Simulation summary

When Ag2ZnPbTe4 (I-4) is calculated with HSE, the enthalpy of formation is -0.27 eV/atom.
When YSn₃Sb₄ (Pm3̄m, No. 221) is calculated with AM05, the enthalpy of formation is -0.23 eV/atom.
When Td-tungsten(IV) selenide is calculated with r2SCAN+D3(BJ), the enthalpy of formation is -0.52 eV/atom. Experimentally, WSe2 (P63/mmc) has a formation enthalpy of -185.5 kJ/mol, or -0.6409 eV/atom (powder, 298.15 K, fluorine combustion calorimetry).
We ran r2SCAN-L on HfRh₂Pd (P4/mmm, No. 123) and found that its enthalpy of formation is -0.73 eV/atom.
When GaB₃N₄ (P4̄3m, No. 215) is calculated with DFT-LDA, the enthalpy of formation is -1.10 eV/atom.
When Cd7SeTe6 (R3m) is calculated with GGA-PBEsol, the enthalpy of formation is -0.40 eV/atom.
When MgTlBiCl₆ (P312, No. 149) is calculated with HSE, the enthalpy of formation is -1.39 eV/atom.
We ran BEEF-vdW on LiSbS₂ (Pnma, No. 62) and found that its enthalpy of formation is -0.78 eV/atom.
We ran WC on Ag₂CuRu (I4̄m2, No. 119) (remark: doubtful: it includes the strain energy of another functional's geometry) and found that its enthalpy of formation is 0.55 eV/atom.
When ordered In₀.₅Ga₀.₅Sb (P3m1, No. 156) is calculated with r²SCAN, the enthalpy of formation is -0.20 eV/atom.
When MgRu₂Al₃ (P4/mmm, No. 123) is calculated with DFT-LDA, the enthalpy of formation is -0.50 eV/atom.
We ran LAK on Sc₂S₂Te (Immm, No. 71) (remark: doubtful: it includes the strain energy of another functional's geometry) and found that its enthalpy of formation is -1.87 eV/atom.
When BaCF (C2/m, No. 12) is calculated with r2SCAN+rVV10 (remark: doubtful: it includes the strain energy of another functional's geometry), the enthalpy of formation is -2.19 eV/atom.
We ran r2SCAN+D3(BJ) on InGeAsS (P3m1, No. 156) and found that its enthalpy of formation is -0.37 eV/atom.
When Bi₂AsSeS (C2/m, No. 12) is calculated with GGA-PBEsol, the enthalpy of formation is -0.23 eV/atom.
When Ti₃NbAl₄ (C2, No. 5) is calculated with GGA-PBEsol, the enthalpy of formation is -0.32 eV/atom.